DFT results

P_Si at the a-Ti0.50(Si,Ge)0.50/Si0.5Ge0.5 contact (sample 4, plane 1, site 1, neighbors: 2 Ti, 1 Ge, 3 Si) | a tunnelling model on HSE06+SOC | log₁₀ of contact resistivity ρc in Ω-cm²: -8.84
Ga_Si at the a-Ti0.50Si0.50/Si contact (plane 3, site 1, 4 Si neighbours, sample 11) | a tunnelling model on HSE06+SOC | log₁₀ of contact resistivity ρc in Ω-cm²: -8.85
S dopant occupying Si site 2 in plane 2 of an amorphous Ti0.50Si0.50 contact to Si (2 Ti and 3 Si nearest neighbors, sample 14) | a tunnelling model on HSE06+SOC | log₁₀ of contact resistivity ρc in Ω-cm²: -8.51
substitutional As on Ge site 3 of plane 4, with 1 Ge and 3 Si nearest neighbors, in sample 2 of an amorphous Ti0.50(Si,Ge)0.50 contact to Si0.5Ge0.5 | a tunnelling model on HSE06+SOC | log₁₀ of contact resistivity ρc in Ω-cm²: -9.40
C for Ge in the film (site 1, with 3 Ge and 1 Si as neighbours) at a contact of amorphous Ti0.50(Si,Ge)0.50 on Si0.5Ge0.5, sample 17 | a tunnelling model on HSE06+SOC | log₁₀ of contact resistivity ρc in Ω-cm²: -8.99